Computed values

Crystal; Symmetry; Functional; Remark; Formation energy [eV per atom]
Na2PdCl6; R-3; r2SCAN+D3(BJ); -; -1.30
Fe2Co2Si; R-3m; HSE06 hybrid DFT; doubtful: it includes the strain energy of another functional's geometry; -0.29
Al6PAs5; R3; PET-MAD-S 1.6 (machine-learned potential); -; -0.62
TiCu4Cd; F-43m; RPA@r2SCAN; -; -0.07
Y2Fe3RuGe4; C222; r2SCAN meta-GGA; doubtful: it includes the strain energy of another functional's geometry; -0.44
Zn6SSe2Te3; Aem2; PET-MAD-S 1.6+D3(BJ) (machine-learned potential); -; -0.71
KHgS; C2/m; MACE-MPA-0 (machine-learned potential); -; -0.63
SnGe4Si; P3m1; PET-OMAD-S (machine-learned potential); -; 0.05
Sn2Ge2As3P; C2; DFT (PBEsol); -; 0.13
Ti2ZnBr4; C2/m; rev-vdW-DF2; -; -1.08
ScAsO4; P21/c; rSCAN; -; -2.42
C18H12AuS12; P-1; rVV10; -; 0.01
VZnCd2Ga3; C2/m; r2SCAN meta-GGA; -; 0.00
Fe6PtNi; Fm-3m; MACE-MPA-0 (machine-learned potential); -; 0.00
BaFePtO6; P-31c; r2SCAN meta-GGA; -; -1.43
Fe4CoPt3; P4/mmm; r2SCAN meta-GGA; -; -0.29